| crystal | theory | remark | result |
|---|---|---|---|
| HfSi in contact with Si(100), with interfacial Al | r²SCAN with HSE06 band edges | this method failed a lab check: a barrier's change on adding atoms | electron barrier 0.522 eV; hole barrier 0.597 eV |
| InSe monolayer/Os(0001) | r²SCAN+rVV10 | the sheet didn't stay whole | unrelaxed work of separation 2.46 J/m²; spacing 2.30 Å; work function of the contact 5.52 eV; change of vacuum level on adding the sheet -0.249 eV |
| P63/mmc AuSn(0001) on P42/nmc ZrO2(100), fit 4 | r²SCAN+rVV10 with HSE06 band edges | this method failed a lab check: a barrier's change between two metals on one substrate | electron barrier 1.96 eV; hole barrier 3.73 eV |
| HfS₂ monolayer/Td-WTe₂ | r²SCAN+rVV10 with HSE06 band edges | this method failed a lab check: a barrier's change between two contacts, against spectra | electron barrier 0.257 eV; hole barrier 1.80 eV |
| Fm-3m La(100) with an I4₁/amd Zr₉S₂(001) overlayer | r²SCAN+rVV10 | - | work of separation 2.31 J/m²; shortest distance across 2.89 Å; contact potential 0.844 eV |
| Pm-3m BaSnO₃(100) with a Cmce LaOS(201) overlayer | r²SCAN+rVV10 | - | work of separation 1.57 J/m²; shortest distance across 1.96 Å; interface dipole 0.348 eV |
| Ru₃Lu/HfO₂ interface | r²SCAN with HSE06 band edges | a learned potential made the glass; doubtful | hole barrier 4.06 eV |
| P-3m1 PtTe2(0001) on Fm-3m Cu(111), fit 2 | r²SCAN+rVV10 | - | work of separation 1.42 J/m²; shortest distance across 2.50 Å; contact potential -0.471 eV |